Relaxed structures from a DFT study of interstitial H in amorphous In-Al oxide (In:Al = 2:1)

They can include metastable forms and reference structures, such as a clean host or a free molecule. Learned potentials proposed many of the starting structures, and made any amorphous part.

A periodic cell (Al20HIn40O90, charge +1), relaxed in HSE06:
151
Lattice="12.4341 0 0 0 12.4341 0 0 0 12.4341" pbc="T T T"
O 8.748 2.881 0.01
O 7.957 8.399 0.123
In 0.702 4.308 0.192
Al 6.239 7.883 0.162
O 5.412 9.414 0.244
O 7.529 11.605 0.328
In 4.202 2.32 0.41
O 9.603 5.966 0.395
O 1.809 6.08 0.428
In 0.704 0.64 0.711
O 10.675 0.967 0.716
O 6.161 1.614 0.671
O 2.871 0.696 0.889
O 11.233 3.935 0.886
Al 2.309 9.091 1.2
In 10.448 11.35 1.188
O 6.89 4.637 1.428
O 2.099 3.697 1.647
In 3.408 5.355 1.571
Al 11.745 8.059 1.669
Al 10.252 5.258 1.95
O 6.299 7.4 1.869
O 3.449 7.966 1.912
O 12.39 11.486 1.885
O 2.536 10.618 2.049
O 0.793 8.872 2.078
Al 3.572 12.025 2.061
In 8.432 8.146 2.213
O 10.378 9.058 2.181
O 5.179 11.355 2.157
In 6.85 2.764 2.317
O 11.643 6.424 2.337
In 10.572 2.093 2.438
O 0.235 1.798 2.47
O 4.676 2.808 2.479
In 5.16 9.243 2.494
In 7.234 11.755 2.455
O 8.226 1.246 2.826
O 8.915 6.248 2.933
Al 1.223 3.097 3.024
Al 0.84 10.458 2.997
O 9.435 11.336 2.974
O 9.995 3.91 3.147
O 7.164 9.65 3.075
In 6.507 5.689 3.18
O 4.307 5.851 3.34
O 3.45 0.439 3.62
Al 3.28 7.299 3.612
Al 3.934 2.123 3.847
O 0.255 4.304 3.779
Al 0.188 6.044 3.791
Al 10.229 9.958 3.913
O 1.676 6.845 3.984
O 6.971 3.833 4.158
O 11.963 9.893 4.225
O 2.376 2.79 4.314
O 4.203 8.605 4.341
O 9.208 8.587 4.524
O 1.656 10.964 4.537
O 7.01 11.792 4.726
In 8.854 0.473 4.774
O 10.611 1.598 4.818
In 11.008 3.779 5.023
In 9.176 6.49 5.034
O 7.058 6.72 4.97
O 11.333 6.068 5.057
Al 2.821 12.144 5.084
In 7.622 9.774 5.228
O 4.821 2.04 5.355
O 9.58 10.958 5.439
Al 0.517 10.073 5.726
Al 7.551 3.475 5.788
Al 1.853 2.662 6.005
O 9.153 4.313 5.982
O 7.643 1.698 6.086
O 4.141 11.509 6.07
In 5.864 0.349 6.178
O 2.074 0.878 6.231
O 0.125 2.879 6.255
In 4.073 9.325 6.282
In 11.713 1.038 6.633
In 5.961 6.543 6.621
O 6.135 9.333 6.567
Al 4.681 3.175 6.678
O 6.089 4.311 6.726
O 2.061 9.729 6.749
O 12.357 11.497 6.677
O 3.033 3.764 6.787
O 11.932 8.938 6.843
In 11.733 6.827 6.957
O 9.59 6.709 7.145
O 4.132 7.207 7.205
O 1.321 6.646 7.312
In 10.361 10.459 7.3
O 10.092 0.307 7.794
O 8.558 9.544 7.81
In 1.747 11.843 7.866
O 5.082 2.188 8.049
O 11.589 5.062 8.058
O 6.608 12.176 8.073
O 8.149 3.188 8.245
In 2.676 5.366 8.229
In 9.623 4.569 8.254
In 1.431 8.441 8.34
O 6.671 7.142 8.486
In 6.63 10.129 8.506
In 8.298 1.109 8.565
O 0.445 0.965 8.705
In 8.648 7.592 8.741
H 12.246 10.523 8.926
In 6.293 3.582 9.053
O 4.624 9.547 9.098
O 11.313 10.635 9.197
O 3.041 0.06 9.319
O 1.538 3.873 9.257
In 4.77 7.471 9.344
O 1.511 10.298 9.333
O 4.547 5.121 9.354
Al 12.295 4.319 9.468
O 2.702 7.162 9.645
In 4.96 0.78 9.688
O 11.007 3.165 9.775
In 11.283 0.237 9.856
O 9.162 5.74 9.926
O -0.001 8.064 9.876
In 1.909 1.933 10.023
O 6.824 1.598 10.076
O 9.633 8.379 10.329
O 9.435 0.88 10.475
In 3.262 10.523 10.474
O 7.289 10.099 10.553
O 3.809 2.185 10.8
O 6.578 4.442 10.854
O 12.353 5.412 10.894
Al 5.032 5.189 11.097
In 10.637 6.704 11.127
In 12.058 9.793 11.107
O 4.928 11.628 11.113
In 1.356 7.214 11.249
O 5.422 6.905 11.382
Al 8.745 9.452 11.37
O 0.079 11.863 11.421
O 0.614 2.314 11.711
In 10.646 2.587 11.71
In 7.764 1.135 11.889
O 2.171 9.23 11.882
O 10.122 10.397 11.886
Al 6.226 10.746 11.881
In 8.066 4.795 12.155
O 4.193 4.438 12.389
O 11.862 7.997 12.357

A periodic cell (Al20HIn40O90, charge +1), relaxed in r2SCAN:
151
Lattice="12.4341 0 0 0 12.4341 0 0 0 12.4341" pbc="T T T"
O 8.726 2.911 0.087
O 7.971 8.377 0.103
In 0.711 4.343 0.209
Al 6.242 7.886 0.188
O 5.446 9.437 0.278
In 4.201 2.289 0.377
O 9.654 5.987 0.379
O 7.604 11.609 0.377
O 1.829 6.104 0.518
In 0.69 0.775 0.641
O 10.712 0.96 0.712
O 6.151 1.56 0.717
O 2.858 0.665 0.874
O 11.243 3.909 0.899
H 0.285 10.851 0.956
In 10.239 11.38 1.099
Al 2.385 9.014 1.228
O 6.861 4.678 1.381
O 2.078 3.602 1.635
In 3.426 5.25 1.646
Al 11.75 8.061 1.61
O 12.431 11.335 1.749
Al 10.26 5.249 1.934
O 6.327 7.428 1.905
O 3.526 7.942 1.978
O 0.824 8.836 2.062
O 10.402 9.091 2.145
O 2.543 10.583 2.067
Al 3.558 12.017 2.08
In 8.456 8.159 2.222
O 5.176 11.368 2.203
In 6.877 2.801 2.293
O 11.645 6.435 2.311
O 4.656 2.86 2.449
O 0.215 1.693 2.508
In 10.504 2.058 2.471
In 7.224 11.792 2.526
In 5.201 9.247 2.568
O 8.252 1.27 2.864
O 8.914 6.236 2.915
Al 1.186 3.039 3.024
O 9.511 11.39 2.997
O 9.972 3.914 3.14
O 7.211 9.685 3.114
Al 0.926 10.364 3.05
In 6.543 5.699 3.181
O 4.336 5.807 3.403
O 3.405 0.456 3.623
O 0.232 4.295 3.712
Al 3.317 7.263 3.66
Al 3.918 2.144 3.816
Al 0.196 6.04 3.762
Al 10.261 9.968 3.906
O 1.693 6.825 3.974
O 6.997 3.84 4.154
O 12.002 9.907 4.201
O 2.358 2.8 4.309
O 4.207 8.583 4.409
O 9.259 8.575 4.496
O 1.697 10.943 4.566
O 10.637 1.613 4.798
O 7.051 11.78 4.789
In 8.891 0.47 4.866
In 11.011 3.796 5.014
O 11.352 6.067 5.042
In 9.195 6.477 5.025
O 7.083 6.77 4.961
Al 2.815 12.177 5.134
O 4.83 2.065 5.304
In 7.69 9.741 5.329
O 9.638 10.94 5.447
Al 0.509 10.091 5.747
Al 7.552 3.504 5.809
Al 1.858 2.674 6.013
O 9.164 4.323 5.982
O 4.172 11.52 6.049
O 7.633 1.719 6.118
In 5.857 0.384 6.187
O 2.047 0.895 6.268
O 0.135 2.942 6.261
In 4.049 9.361 6.335
Al 4.689 3.202 6.629
In 5.947 6.632 6.597
O 6.108 9.234 6.579
O 12.336 11.526 6.65
In 11.738 1.09 6.659
O 6.077 4.35 6.701
O 3.047 3.788 6.757
O 11.945 8.943 6.818
O 2.044 9.797 6.83
In 11.74 6.842 6.955
O 9.592 6.698 7.143
O 1.347 6.669 7.237
O 4.092 7.18 7.242
In 10.393 10.486 7.357
O 10.034 0.412 7.705
O 8.508 9.522 7.676
O 5.085 2.171 7.984
In 1.587 11.749 8.005
O 11.603 5.102 8.082
O 6.561 12.167 8.1
O 8.1 3.25 8.222
In 2.693 5.393 8.186
In 9.638 4.563 8.281
In 1.411 8.425 8.351
In 8.277 1.164 8.539
O 6.653 7.111 8.515
In 6.618 10.109 8.508
O 0.406 0.989 8.724
In 8.626 7.587 8.707
In 6.235 3.617 9.042
O 4.611 9.542 9.094
O 1.556 3.869 9.204
O 11.093 10.737 9.228
O 3.015 0.013 9.325
O 4.543 5.113 9.38
In 4.754 7.456 9.378
Al 12.325 4.323 9.465
O 1.493 10.201 9.504
In 4.973 0.728 9.612
O 2.682 7.139 9.659
O 10.978 3.219 9.752
O 12.367 7.915 9.792
In 11.243 0.218 9.879
In 1.941 1.938 9.977
O 9.121 5.718 9.978
O 6.807 1.621 10.056
O 9.64 8.375 10.268
O 9.423 0.973 10.503
In 3.296 10.502 10.544
O 7.303 10.113 10.554
O 3.852 2.167 10.751
In 12.01 9.793 10.803
O 6.543 4.375 10.902
O 12.398 5.394 10.91
Al 5.018 5.17 11.134
In 10.68 6.712 11.072
O 4.973 11.647 11.134
In 1.361 7.223 11.285
Al 8.754 9.419 11.334
O 5.419 6.888 11.422
O 0.097 11.863 11.479
O 0.615 2.374 11.65
In 10.61 2.622 11.694
O 10.131 10.355 11.846
In 7.735 1.178 11.878
O 2.306 9.145 11.926
Al 6.271 10.762 11.91
In 8.091 4.856 12.098
O 11.906 8.037 12.296
O 4.12 4.404 12.376

A periodic cell (Al20HIn40O90, charge +1), relaxed in HSE06:
151
Lattice="12.4341 0 0 0 12.4341 0 0 0 12.4341" pbc="T T T"
O 8.739 2.889 0.066
O 7.971 8.38 0.116
In 0.7 4.35 0.191
Al 6.245 7.893 0.188
O 5.454 9.441 0.289
In 4.196 2.302 0.407
O 9.632 5.95 0.365
O 7.572 11.627 0.369
O 1.827 6.102 0.452
In 0.704 0.774 0.631
O 10.714 0.972 0.732
O 6.15 1.606 0.69
O 2.854 0.675 0.904
O 11.248 3.911 0.889
H 0.292 10.853 0.971
In 10.263 11.396 1.099
Al 2.376 9.029 1.217
O 6.867 4.634 1.443
O 2.083 3.657 1.63
In 3.405 5.317 1.599
Al 11.746 8.059 1.603
O 12.432 11.341 1.755
Al 10.262 5.253 1.931
O 6.327 7.413 1.899
O 3.51 7.946 1.962
O 0.816 8.844 2.049
O 2.531 10.586 2.068
Al 3.553 12.015 2.098
In 8.45 8.162 2.226
O 10.399 9.067 2.16
O 5.165 11.357 2.219
In 6.842 2.76 2.341
O 11.656 6.426 2.293
O 0.246 1.718 2.481
In 10.557 2.084 2.465
O 4.66 2.787 2.484
In 7.217 11.765 2.518
In 5.199 9.238 2.558
O 8.21 1.235 2.866
O 8.93 6.249 2.915
Al 1.212 3.058 3.015
O 9.504 11.368 2.976
O 9.986 3.914 3.133
O 7.199 9.672 3.11
Al 0.92 10.361 3.054
In 6.525 5.688 3.197
O 4.324 5.814 3.361
O 3.401 0.434 3.648
Al 3.31 7.264 3.645
O 0.235 4.285 3.719
Al 0.195 6.03 3.749
Al 3.915 2.113 3.856
Al 10.258 9.964 3.902
O 1.69 6.814 3.952
O 6.983 3.832 4.176
O 11.999 9.908 4.206
O 2.36 2.791 4.316
O 4.201 8.581 4.389
O 9.24 8.586 4.502
O 1.692 10.934 4.569
In 8.881 0.473 4.838
O 10.628 1.61 4.774
O 7.059 11.77 4.785
In 11.01 3.792 5.012
O 11.354 6.063 5.027
In 9.197 6.489 5.018
O 7.08 6.73 4.973
Al 2.815 12.155 5.151
In 7.694 9.758 5.329
O 4.815 2.036 5.354
O 9.643 10.952 5.444
Al 7.553 3.491 5.821
Al 0.513 10.091 5.752
Al 1.856 2.656 6.017
O 9.169 4.313 5.983
O 4.179 11.504 6.049
O 7.632 1.706 6.107
In 5.868 0.352 6.184
O 0.127 2.905 6.243
O 2.054 0.881 6.277
In 4.062 9.347 6.313
In 11.72 1.073 6.643
In 5.961 6.59 6.614
O 6.116 9.284 6.574
Al 4.681 3.186 6.666
O 6.073 4.334 6.718
O 12.344 11.527 6.658
O 3.036 3.775 6.774
O 11.954 8.938 6.815
O 2.058 9.794 6.825
In 11.753 6.83 6.933
O 9.615 6.722 7.11
O 4.12 7.188 7.227
O 1.347 6.672 7.261
In 10.396 10.476 7.348
O 10.04 0.425 7.714
O 8.517 9.527 7.687
O 5.074 2.204 8.047
O 11.611 5.079 8.044
In 1.591 11.763 8.009
O 6.579 12.176 8.094
O 8.111 3.24 8.218
In 2.687 5.393 8.201
In 9.649 4.556 8.263
In 1.41 8.44 8.345
In 8.277 1.159 8.544
O 6.668 7.131 8.498
In 6.629 10.12 8.506
O 0.406 0.986 8.738
In 8.65 7.586 8.692
In 6.264 3.62 9.055
O 4.64 9.535 9.112
O 1.548 3.884 9.22
O 11.079 10.739 9.22
O 3.017 0.031 9.32
O 4.548 5.124 9.383
In 4.765 7.459 9.363
Al 12.313 4.34 9.46
O 1.506 10.218 9.489
O 2.69 7.154 9.645
In 4.954 0.759 9.653
O 10.977 3.237 9.766
O 12.382 7.953 9.795
In 11.237 0.213 9.865
O 9.165 5.756 9.896
In 1.926 1.951 9.977
O 6.809 1.619 10.063
O 9.629 8.376 10.279
O 9.431 0.971 10.502
In 3.303 10.494 10.517
O 7.3 10.111 10.556
O 3.81 2.158 10.796
In 11.973 9.797 10.799
O 6.578 4.441 10.88
O 12.379 5.414 10.899
Al 5.032 5.193 11.128
In 10.654 6.707 11.079
O 4.963 11.637 11.122
In 1.354 7.251 11.26
Al 8.744 9.419 11.341
O 5.417 6.91 11.416
O 0.056 11.86 11.493
O 0.616 2.376 11.657
In 10.613 2.618 11.689
In 7.731 1.174 11.879
O 2.311 9.156 11.918
O 10.114 10.355 11.867
Al 6.263 10.761 11.901
In 8.056 4.807 12.184
O 11.886 8.033 12.29
O 4.184 4.419 12.401

A periodic cell (Al20HIn40O90, charge +1), relaxed in r2SCAN:
151
Lattice="12.4341 0 0 0 12.4341 0 0 0 12.4341" pbc="T T T"
O 7.94 8.383 0.138
In 0.781 4.331 0.176
Al 6.207 7.883 0.195
O 5.385 9.421 0.296
In 4.202 2.339 0.4
O 9.67 6.005 0.37
O 1.785 6.153 0.444
O 7.494 11.609 0.366
In 0.762 0.643 0.732
O 6.176 1.636 0.657
O 10.639 0.937 0.778
O 2.92 0.668 0.884
O 11.314 3.992 0.924
Al 2.381 9.028 1.2
In 10.566 11.3 1.233
O 6.925 4.666 1.374
In 3.427 5.43 1.582
Al 11.771 8.105 1.58
O 2.147 3.729 1.66
Al 10.295 5.268 1.932
O 6.294 7.419 1.904
O 3.486 7.885 1.949
O 0.055 11.493 1.931
O 0.837 8.855 2.039
O 10.401 9.146 2.064
O 2.634 10.554 2.067
Al 3.612 12.012 2.08
In 8.454 8.162 2.235
O 5.231 11.383 2.218
In 6.878 2.783 2.285
O 11.644 6.501 2.329
O 0.242 1.821 2.476
O 4.695 2.815 2.46
In 7.296 11.766 2.503
In 10.536 2 2.56
In 5.182 9.266 2.561
O 8.251 1.269 2.89
O 8.932 6.243 2.903
Al 1.223 3.139 3.015
Al 0.922 10.406 3.001
O 9.51 11.378 3.022
O 10.011 3.912 3.136
O 7.207 9.663 3.118
In 6.519 5.694 3.159
O 4.318 5.821 3.412
O 3.424 0.443 3.624
O 0.272 4.373 3.748
Al 3.304 7.282 3.679
Al 3.928 2.133 3.819
Al 0.19 6.114 3.792
O 1.674 6.916 4.042
Al 10.272 9.991 3.954
O 6.971 3.848 4.124
O 12.006 9.841 4.198
O 2.381 2.817 4.3
O 4.217 8.609 4.382
O 9.27 8.579 4.471
O 1.706 10.905 4.554
O 10.636 1.601 4.789
O 7.058 11.763 4.806
In 8.882 0.458 4.888
O 7.087 6.759 4.948
In 11.035 3.812 5.009
In 9.194 6.485 5.005
O 11.333 6.081 5.074
Al 2.813 12.146 5.104
O 4.829 2.06 5.319
In 7.692 9.741 5.313
O 9.653 10.93 5.495
Al 0.525 10.034 5.719
Al 7.524 3.488 5.751
Al 1.87 2.667 5.992
O 9.125 4.326 5.951
O 7.622 1.725 6.104
O 4.154 11.515 6.071
In 5.851 0.377 6.188
O 2.029 0.876 6.216
O 0.145 2.932 6.226
In 4.073 9.348 6.326
In 11.799 1.049 6.582
Al 4.692 3.19 6.648
In 5.952 6.604 6.586
O 6.135 9.229 6.573
O 12.353 11.473 6.638
O 6.097 4.325 6.706
O 3.045 3.763 6.781
O 11.968 8.886 6.842
O 2.06 9.751 6.804
In 11.724 6.766 7.024
O 9.572 6.698 7.159
O 4.1 7.196 7.205
O 1.313 6.566 7.281
In 10.437 10.469 7.397
O 10.094 0.476 7.698
O 8.53 9.528 7.72
In 1.652 11.739 7.944
O 5.082 2.153 7.995
O 11.513 4.937 8.097
O 6.572 12.156 8.094
In 9.5 4.649 8.156
In 2.662 5.316 8.248
O 8.146 3.18 8.31
In 1.417 8.388 8.297
O 6.665 7.093 8.501
In 6.611 10.106 8.498
O 0.512 0.981 8.64
In 8.283 1.081 8.579
In 8.626 7.622 8.744
O 4.597 9.534 9.047
In 6.258 3.561 9.066
O 1.521 3.817 9.248
In 4.752 7.447 9.336
O 11.072 10.819 9.276
O 3.032 12.422 9.326
O 4.537 5.104 9.367
Al 12.255 4.169 9.481
O 1.506 10.186 9.451
In 4.967 0.732 9.644
O 2.68 7.133 9.629
In 11.269 0.406 9.761
O 12.353 7.922 9.758
O 11.13 2.832 9.86
O 9.152 5.743 9.941
In 1.947 1.893 10.022
O 6.798 1.615 10.067
O 9.626 8.419 10.332
O 9.298 0.517 10.5
In 3.299 10.479 10.511
O 7.206 10.061 10.566
In 12.139 9.887 10.749
O 3.858 2.185 10.766
O 6.571 4.437 10.869
O 12.321 5.319 10.875
Al 5.033 5.191 11.111
In 10.692 6.73 11.067
O 4.923 11.638 11.14
In 1.337 7.25 11.229
Al 8.651 9.412 11.349
H 9.647 11.484 11.292
O 5.402 6.915 11.397
O -0.001 11.921 11.452
O 0.719 2.317 11.77
O 9.872 10.642 11.807
In 7.762 1.146 11.877
In 10.76 2.597 11.872
O 2.29 9.149 11.888
Al 6.196 10.761 11.935
In 8.129 4.841 12.081
O 11.864 8.156 12.251
O 8.791 2.901 12.359
O 4.145 4.462 12.383

A periodic cell (Al20HIn40O90, charge +1), relaxed in HSE06:
151
Lattice="12.4341 0 0 0 12.4341 0 0 0 12.4341" pbc="T T T"
O 7.945 8.391 0.144
In 0.77 4.333 0.164
Al 6.216 7.891 0.187
O 5.397 9.427 0.298
In 4.197 2.342 0.42
O 9.653 5.972 0.358
O 1.801 6.133 0.382
O 7.464 11.634 0.366
O 6.174 1.682 0.638
In 0.77 0.636 0.737
O 10.64 0.944 0.801
O 2.916 0.675 0.912
O 11.317 3.991 0.92
Al 2.368 9.054 1.193
In 10.564 11.305 1.242
O 6.937 4.636 1.42
In 3.416 5.454 1.548
Al 11.767 8.108 1.573
O 2.141 3.764 1.658
Al 10.299 5.269 1.929
O 6.301 7.411 1.892
O 3.473 7.903 1.928
O 0.044 11.503 1.936
O 0.827 8.867 2.034
O 10.399 9.14 2.067
O 2.61 10.57 2.067
Al 3.604 12.012 2.098
In 8.454 8.168 2.233
O 5.216 11.37 2.234
In 6.85 2.758 2.317
O 11.654 6.497 2.313
O 0.263 1.831 2.468
O 4.689 2.765 2.486
In 5.185 9.258 2.545
In 7.28 11.754 2.496
In 10.577 2.013 2.564
O 8.214 1.246 2.887
O 8.952 6.261 2.903
Al 1.239 3.148 3.014
Al 0.908 10.413 3.004
O 9.501 11.367 3.019
O 10.025 3.909 3.13
O 7.201 9.656 3.107
In 6.507 5.692 3.164
O 4.312 5.836 3.365
O 3.421 0.43 3.646
Al 3.298 7.289 3.651
O 0.272 4.365 3.754
Al 0.191 6.104 3.779
Al 3.923 2.112 3.853
O 1.676 6.902 4.017
Al 10.267 9.995 3.959
O 6.951 3.848 4.133
O 11.999 9.851 4.207
O 2.38 2.812 4.31
O 4.215 8.608 4.356
O 9.255 8.591 4.476
O 1.697 10.903 4.556
O 10.623 1.596 4.775
O 7.061 11.763 4.79
In 8.869 0.463 4.859
In 11.034 3.809 5.005
In 9.197 6.497 4.999
O 7.087 6.728 4.954
O 11.337 6.074 5.063
Al 2.813 12.13 5.119
In 7.691 9.76 5.296
O 4.813 2.039 5.36
O 9.646 10.938 5.503
Al 7.517 3.482 5.749
Al 0.528 10.037 5.726
O 9.123 4.322 5.941
Al 1.865 2.648 5.998
O 7.616 1.72 6.08
O 4.165 11.503 6.064
In 5.862 0.353 6.179
O 2.037 0.862 6.23
O 0.135 2.895 6.208
In 4.091 9.34 6.298
In 11.774 1.035 6.579
In 5.962 6.565 6.592
O 6.15 9.295 6.566
O 12.354 11.473 6.647
Al 4.681 3.178 6.681
O 6.088 4.316 6.711
O 3.03 3.748 6.804
O 11.98 8.875 6.84
O 2.075 9.751 6.8
In 11.74 6.748 7.006
O 9.594 6.706 7.135
O 4.138 7.237 7.181
O 1.317 6.556 7.31
In 10.44 10.448 7.396
O 10.098 0.492 7.717
O 8.546 9.523 7.751
In 1.65 11.748 7.95
O 5.072 2.187 8.051
In 9.503 4.655 8.127
O 11.515 4.91 8.075
O 6.599 12.17 8.078
O 8.156 3.178 8.303
In 2.641 5.295 8.286
In 1.429 8.392 8.287
O 6.679 7.092 8.478
In 6.63 10.125 8.495
In 8.282 1.083 8.59
O 0.507 0.968 8.661
In 8.642 7.614 8.734
In 6.286 3.565 9.077
O 4.638 9.527 9.075
O 1.501 3.814 9.274
In 4.766 7.449 9.315
O 11.076 10.812 9.268
O 3.035 12.426 9.322
O 4.534 5.113 9.37
O 1.528 10.192 9.438
Al 12.232 4.168 9.487
O 2.692 7.142 9.618
In 4.942 0.766 9.679
In 11.251 0.392 9.756
O 12.385 7.953 9.764
O 11.139 2.82 9.886
O 9.192 5.768 9.877
In 1.916 1.887 10.036
O 6.789 1.619 10.071
O 9.619 8.409 10.341
O 9.287 0.517 10.495
In 3.318 10.474 10.487
O 7.214 10.066 10.566
In 12.162 9.899 10.733
O 3.807 2.17 10.806
O 6.599 4.494 10.845
O 12.297 5.324 10.87
Al 5.046 5.211 11.107
In 10.677 6.726 11.076
O 4.923 11.636 11.129
In 1.345 7.274 11.215
Al 8.653 9.411 11.348
H 9.632 11.485 11.309
O 5.406 6.933 11.387
O 12.416 11.917 11.457
O 0.718 2.312 11.79
O 9.849 10.654 11.828
In 7.75 1.146 11.876
In 10.765 2.588 11.883
O 2.29 9.17 11.881
Al 6.198 10.761 11.923
In 8.105 4.798 12.141
O 11.859 8.149 12.247
O 8.798 2.882 12.33
O 4.204 4.467 12.4

A periodic cell (Al20HIn40O90, charge -1), relaxed in r2SCAN:
151
Lattice="12.4341 0 0 0 12.4341 0 0 0 12.4341" pbc="T T T"
In 0.778 4.34 0.149
O 8.009 8.464 0.129
Al 6.282 7.923 0.15
In 4.285 2.357 0.297
O 9.707 5.947 0.34
O 7.467 11.511 0.3
O 5.407 9.418 0.363
O 1.804 6.158 0.453
O 6.234 1.625 0.551
In 1.008 0.561 0.655
O 3.115 0.598 0.841
O 11.304 3.811 0.883
O 10.029 0.884 1.239
Al 2.362 8.994 1.291
In 10.495 11.207 1.288
O 7.121 4.557 1.381
In 3.474 5.499 1.538
O 2.232 3.774 1.586
Al 11.784 8.053 1.612
H 9.152 0.942 1.764
O 6.325 7.322 1.823
Al 10.244 5.266 1.924
O 12.409 11.575 1.936
O 3.477 7.871 2.055
O 0.811 8.852 2.116
O 2.55 10.591 2.053
In 8.461 8.134 2.209
O 10.422 9.051 2.153
Al 3.626 11.976 2.151
In 6.881 2.705 2.277
O 11.666 6.414 2.28
O 0.524 1.766 2.361
O 4.73 2.75 2.397
O 5.181 11.265 2.369
In 10.97 2.241 2.515
In 7.231 11.613 2.471
In 5.184 9.132 2.631
O 8.058 1.096 2.862
Al 1.369 3.171 2.946
O 8.948 6.242 2.906
Al 0.859 10.464 2.999
O 9.401 11.23 3.044
O 9.994 3.929 3.127
In 6.584 5.604 3.131
O 7.182 9.546 3.147
O 4.382 5.78 3.394
O 3.355 0.479 3.628
O 0.206 4.243 3.631
Al 0.183 5.997 3.744
Al 3.951 2.136 3.78
Al 3.327 7.191 3.774
O 1.704 6.707 3.991
Al 10.26 9.925 3.994
O 7.038 3.769 4.149
O 11.992 9.863 4.212
O 2.465 2.941 4.265
O 4.175 8.542 4.499
O 9.274 8.538 4.533
O 1.654 10.967 4.539
O 10.688 1.62 4.714
In 8.92 0.436 4.783
O 7.077 11.713 4.804
O 7.067 6.698 4.901
O 11.343 6.056 5.019
In 9.159 6.455 5.035
In 10.974 3.834 5.053
Al 2.721 12.211 5.148
O 4.863 2.075 5.254
In 7.724 9.733 5.339
O 9.664 10.937 5.487
Al 0.512 10.097 5.731
Al 7.534 3.49 5.849
Al 1.847 2.769 5.932
O 9.141 4.342 5.982
O 4.113 11.536 5.993
In 5.803 0.345 6.072
O 1.937 1.013 6.138
O 7.64 1.67 6.093
O 0.13 3.057 6.212
O 6.158 9.122 6.498
In 4.057 9.42 6.459
In 11.838 1.142 6.623
Al 4.668 3.218 6.57
In 5.958 6.691 6.568
O 12.324 11.546 6.597
O 3.04 3.841 6.702
O 6.046 4.354 6.654
O 11.895 8.989 6.844
O 1.99 9.775 6.815
In 11.673 6.902 6.933
O 9.524 6.769 7.127
O 1.287 6.645 7.203
O 4.063 7.069 7.217
In 10.408 10.591 7.423
O 10.055 0.513 7.631
O 8.534 9.621 7.731
O 4.971 2.166 7.914
O 11.528 5.167 8.03
O 6.393 12.144 8.009
O 8.015 3.268 8.128
In 2.717 5.416 8.139
In 8.085 1.116 8.334
In 9.582 4.554 8.338
In 1.417 8.376 8.313
In 1.226 11.627 8.267
O 6.648 7.155 8.502
In 6.589 10.107 8.466
O 0.315 1.089 8.669
In 8.617 7.66 8.745
O 4.57 9.553 8.712
In 6.137 3.585 9.031
O 1.509 3.932 9.16
O 11.462 10.976 9.173
O 2.821 0.062 9.331
In 4.72 7.557 9.323
Al 12.281 4.415 9.408
O 4.534 5.112 9.372
In 4.838 0.685 9.517
O 2.672 7.111 9.62
O 1.559 10.024 9.553
O 10.91 3.344 9.714
In 10.914 0.45 9.818
O 12.309 7.942 9.782
O 6.617 1.687 9.943
In 1.889 1.993 9.908
O 9.138 5.84 9.954
O 8.822 0.198 10.084
O 9.632 8.539 10.292
O 7.161 9.988 10.543
O 3.818 2.193 10.705
O 6.629 4.524 10.791
In 12.033 9.861 10.836
O 12.387 5.424 10.899
In 2.837 10.883 10.967
Al 5.099 5.271 11.074
In 10.686 6.81 11.05
O 4.827 11.571 11.057
In 1.359 7.282 11.237
O 5.429 6.999 11.346
Al 8.727 9.599 11.368
O 0.882 11.561 11.58
In 7.703 1.06 11.65
In 10.857 2.432 11.657
O 0.839 2.338 11.754
O 10.183 10.52 11.853
Al 6.127 10.708 11.857
O 8.846 2.779 12.025
In 8.22 4.727 12
O 2.388 9.032 11.998
O 11.902 8.096 12.3
O 4.298 4.516 12.393
